{"compound": "Sc6FeZn5(001) slab", "space_group": "Immm", "system": "13.7 Å thick", "method": "HSE06", "calculated E_gap [eV]": 0.00}
{"compound": "La3Si2C2", "space_group": "I4/mmm", "method": "HSE06", "calculated E_gap [eV]": 0.00}
{"compound": "Al2BP2As(11-20) slab", "space_group": "P3m1", "system": "3.7 Å thick", "method": "PBEsol", "calculated E_gap [eV]": 1.57}
{"compound": "BaSrCdAs2", "space_group": "Cmc21", "system": "(110) surface, 8.7 Å film", "method": "HSE06", "calculated E_gap [eV]": 1.25}